Calculated properties

We ran r²SCAN on C trapped at a vacancy of N in Ta4N3 (I4/mmm) (the lowest of the inequivalent N sites, C next to 6 Ta) and found that its shortest carbon-tantalum distance is 2.15 Å and its distance from C to the nearest ideal N lattice site (vacant) is 0.00 Å.